Calculated properties

| Formula | Symmetry | System | Method | Remark | Result |
|---|---|---|---|---|---|
| reaction [Fe(C2H3O2)2(H2O)4]⁺ + C2H3O2⁻ ⇌ [Fe(C2H3O2)3(H2O)3] + H2O in water | - | ligand, in any protonation state: acetate | r2SCAN-D4/SMD//B3LYP-D4 with no outer waters | the same calculation in ωB97M-V/SMD missed its lab check; the method's mean absolute error on like measurements is 10.1 log units | log10 of the stability constant at 25 °C 11.0 |
| Cr monomer at a close-packed step on Ni(100) | - | - | transition-state theory on r2SCAN+rVV10 with RPBE's prefactor | this method missed its lab check on barriers; the prefactor is assumed, and may be tenfold off | frequency per pathway of exchange descent at the step edge at 25 °C 0.00035 s⁻¹; frequency per pathway of exchange descent at the step edge at 100 °C 0.56 s⁻¹; frequency per pathway of exchange descent at the step edge at 250 °C 2500 s⁻¹; frequency per pathway of exchange descent at the step edge at 400 °C 270000 s⁻¹ |
| monoclinic HfO2 | P21/c, #14 | Nb(Hf)-H(i) associate, spin state with total moment 0 μB for defect charge +2 and 1 μB for defect charge +1, metastable form of the defect at charge +1 | HISS | the pair isn't bound at some charges; such values missed their lab check | energy released on relaxing charge state +2 from the equilibrium geometry of charge state +1 to its own 1.00 eV; Huang–Rhys factor on the q = +2 potential energy surface, starting from the q = +1 structure 15; ħΩ (charge +2, +2/+1 configuration coordinate) 60 meV; energy released on relaxing charge state +1 from the equilibrium geometry of charge state +2 to its own 1.01 eV; Huang–Rhys factor on the q = +1 potential energy surface, starting from the q = +2 structure 16; ħΩ (charge +1, +2/+1 configuration coordinate) 59 meV |
| gaseous ZnEt(OiPr) | - | name: ethyl(isopropoxo)zinc | binary-encounter-Bethe (BEB) theory on Hartree-Fock orbitals with an ωB97M-V threshold | this method missed its lab check | peak electron-impact total ionization cross section (TICS) 17.6 Å² |
| surface reaction SiH3CH2CHCH2(a) → CH2CHCH2(a) + SiH3(a) on NiSi(010) terminated by both Ni and Si atoms (cell with b < a < c) | - | - | r2SCAN+rVV10//rev-vdW-DF2 | the same calculation in rev-vdW-DF2 missed its lab check; a much lower path may exist | forward barrier Ea,fwd, referenced to the adsorbed reactant 1.69 eV; TS energy vs. gas-phase reactant -1.50 eV |
| 2H-Se2W | - | Mo(W)-H(i) associate, 2H polytype, at the measured lattice, charge 0, C2v symmetry, local vibrational mode: the 2nd highest of 3 | RPBE | - | harmonic wavenumber for a supercell of 72 lattice sites with single-k-point sampling 1002 1/cm |
| sapphire (Al2O3) | - | C(O)-Y(Al) associate, charge -1, spin 1/2, about C1 symmetry, nucleus: Al with 5 O at 1.85 to 2.04 Å and 1 C at 1.91 Å, 1.91 Å from the atom with the most spin | HSE06 | - | ²⁷Al quadrupolar coupling constant -14.5 MHz; EFG asymmetry parameter η 0.35; Voronoi spin population of the atom 0.011 electrons; s contribution to the site's PAW-sphere spin magnetisation -0.004 electrons; p-orbital spin population in the atom's PAW sphere -0.001 electrons; d contribution to the site's PAW-sphere spin magnetisation 0.005 electrons |
| the reaction Co(acac)3(g) + 2 SiH3CH3(g) → CoSi2(s) + 11/5 CH2CCCCH2(g) + 6 CO(g) + 121/10 H2(g) | - | acac: acetylacetonate | ωB97M(2) with measured sublimation enthalpies and rev-vdW-DF2's formation energy of the solid | the same calculation in ωB97M-V missed its lab check | heat of reaction at 298 K (ΔH) 16.03 eV |